Calculated properties

| compound | symmetry | system | functional | remark | result |
|---|---|---|---|---|---|
| GeSSe | - | neutral selenium on the sulfur site in a sheet, supercell of 48 atoms | DFT-PBE | - | thickness between the outermost atoms 3.103 angstrom; mean radial shift ⟨Δr⟩ of the defect's first neighbours (negative if inward) 0.013 angstrom; maximum atomic displacement in the host lattice 0.040 angstrom |
| SiGe | Cm | neutral Ge-on-Si antisite (next to 3 Ge and 1 Si), 36-atom cell, Ge-rich | DFT-r2SCAN | doubtful: it includes the strain energy of another functional's geometry | ΔE_f 0.02 eV |